{"formula": "Au4SnBi2Sb", "sg": "No. 139", "xc": "r2SCAN+rVV10", "reflectance (450 nm) [%]": 84, "reflectance (550 nm) [%]": 81, "reflectance (633 nm) [%]": 80, "reflectance (650 nm) [%]": 81}
{"formula": "CuNpO4", "sg": "P21/c", "xc": "DFT-r2SCAN", "electron mass (at 10° from a) [m_e]": 1.6, "electron mass (along b) [m_e]": 2.0, "electron mass (at 10° from the normal to the ab plane) [m_e]": 7.5}
{"formula": "MgW2Ir3", "sg": "No. 123", "xc": "DFT-r2SCAN", "mean Bader charge (Mg) [e]": 1.59, "mean Bader charge (W) [e]": 1.01, "mean Bader charge (Ir) [e]": -1.20}
{"formula": "C10H12I4N2Pb", "sg": "No. 14", "xc": "r2SCAN+rVV10", "elastic constant (C46) [GPa]": -0.4}